Computed values

With DFT (r2SCAN), we obtain for sodium copper palladium oxide (Na6CuPd2O6) (space group Immm, No. 71) (remark: the magnetic order is undecided) a net spin moment of 0.1 μ_B/atom.
Calculations on cobalt nickel boride (CoNiB2) (space group Pmmn, No. 59) with DFT (r2SCAN) yield a formation energy per atom of -0.2 eV per atom.
Calculations on NaBaSb (space group F-43m) with DFT (r2SCAN) yield a theoretical energy band gap of 1.7 eV.
Calculations on Co4Cr2GeTe (space group P4/mmm, No. 123) with DFT (PBE) yield a ρ_calc of 8.73 g/cm³, a decomposition energy (negative if stable) of 200 meV atom⁻¹, an energy of cohesion of 4.20 eV per atom and a N(E_F) of 0.58 per eV per atom.
Calculations on Ca2InTaO6 (space group P21/c) with hybrid DFT (HSE06) yield a theoretical energy band gap of 5.7 eV.
Calculations on the Mg-Pt-Ga compound MgPt2Ga (space group I4/mmm, No. 139) with DFT (r2SCAN) yield an average volume per atom of 15 Å³ per atom.
Calculations on Zn7(ClO4)(NO3)13 (space group P3) with hybrid DFT (HSE06) yield a theoretical energy band gap of 4.3 eV.
With DFT (r2SCAN), we obtain for the Zr-Zn compound ZrZn (space group R-3m, No. 166) a net spin moment of 0.1 μ_B/atom.
With DFT (r2SCAN), we obtain for Pb2BrClF2 (space group P4/nmm, No. 129) (no spin) a ρ_calc of 7.30 g/cm³ and an energy of cohesion of 3.62 eV per atom.
Calculations on Na8Sr3MgNi4F24 (space group P1) with DFT (r2SCAN) yield an average binding energy of the Na atoms of 5.52 eV per atom, a (V_filled − V_empty)/V_empty for Na insertion of 15.7 %, a mean deinsertion voltage from the starting composition to the Na-free host of 5.52 V, an energy above competing phases after complete Na removal of 194 meV atom⁻¹ and an energy above hull after full Na removal of 194 meV atom⁻¹.
Calculations on rubidium silver fluoride (RbAgF4) (space group I4/mcm, No. 140) with PBE0 yield a theoretical E_g (direct) of 5.06 eV, a ρ_calc of 3.86 g/cm³ and a decomposition energy (negative if stable) of -84 meV atom⁻¹.
Calculations on K2Te (space group P63/mmc) with DFT (r2SCAN) yield a ρ_calc of 3.02 g/cm³, a decomposition energy (negative if stable) of 38 meV atom⁻¹ and an energy of cohesion of 2.51 eV per atom. As measured, K2Te (Fm-3m) has a cohesive energy of 2.52 eV per atom (heats of formation). As measured, K2Te (fluorite, Fm-3m) has a density of 2.52 g/cm³ (pycnometric).